Calculated properties

Calculations on Co at the Cu position (CoCu) in IrCuAl6 [P4/mmm, tetragonal] (sublattice concentration 1/4) with HSE06 yield a ΔE_sub of -0.17 eV.
Calculations on P at the Ge position (PGe) in Mg8SiGe3 [Pm-3m, cubic] (sublattice concentration 1/6) with PBEsol yield a ΔE_sub of -0.45 eV.